baddeleyite (ZrO2), F-H pair (F_i–H_i), charge -1, spin 1/2, about C1 symmetry, nucleus: Zr with 7 O at 2.06 to 2.28 Å, 3.34 Å from the atom with the most spin by r2SCAN on HSE06 geometries (remark: not checked against measurements; this charge is never the stable one) -> ⁹¹Zr nuclear quadrupole coupling constant (NQCC) -21.0 MHz
ZrHfO4 in Pc, Cu-for-Hf substitution (Cu_Hf), polar orthorhombic phase, Hf and Zr in alternate (001) planes, charge +1, spin 2, about C1 symmetry, nucleus: Zr with 7 O at 2.04 to 2.30 Å, 3.62 Å from the atom with the most spin by r2SCAN on HSE06 geometries (remark: not checked against measurements; this charge is never the stable one; a lower, rearranged state exists) -> ⁹¹Zr nuclear quadrupole coupling constant (NQCC) 20.2 MHz